At the MACE-MPA-0 (machine-learned potential) level, trigonal NiIr₂Si₂ (space group P3̄m1, #164) shows an E_form of -0.53 eV per atom.